When neutral $\mathrm{Te_{Ge}}$ (site 2 of 3) in Sn$_2$Ge$_3$SeTe$_4$ (Cm) (30 atoms per supercell, pure elements as reference) is calculated with rVV10, the energy of formation is 1.22 eV.